First-principles data

crystal	symmetry	system	method	bulk modulus [GPa]	measured
La2FeAlO6	R-3	-	PET-OMat-S (machine-learned potential)	63	-
AlGaSb4Sc2	P4/mmm	-	PET-MAD-S 1.6 (machine-learned potential)	64	-
BaO2Pd	P4/mmm	-	PBEsol	114	-
Cu2Co5Ni	P4/mmm	-	EAM (force field)	161	-
lead sulfide (PbS)	P63/mmc	relaxed from the NiAs structure type	LDA	62	PbS (Fm-3m): bulk modulus = 52.8 GPa
AlGaPSb	Pmm2	-	PBE	59	-
Co3In2Pd3Sb2	Pmm2	-	PET-OMat-S (machine-learned potential)	109	-
MnPd3	Pm-3m	on the lattice of MnNi3	PBE	553	-
KAs2	Fd-3m	-	PBEsol	48	-
sulvanite-type copper niobium sulfide	-	-	r2SCAN	42	-
AlAs3B5N3	C2	-	PET-OMat-S+D3(BJ) (machine-learned potential)	50	-
AlHf	P4/mmm	-	r2SCAN	119	-